At the LDA level, the (010) surface plane of monoclinic AuAsTe in Cm (8.0 Å thick) (remark: doubtful: it includes the strain energy of another functional's geometry) shows a surface formation energy of 0.91 J/m².